Calculated properties

LDA run on PbSiGe6 (I-4) (remark: doubtful: it includes the strain energy of another functional's geometry) finished: ΔH_mix relative to PbGe3 (I-42d) and SiGe3 (I-42d) = 20.55 meV atom⁻¹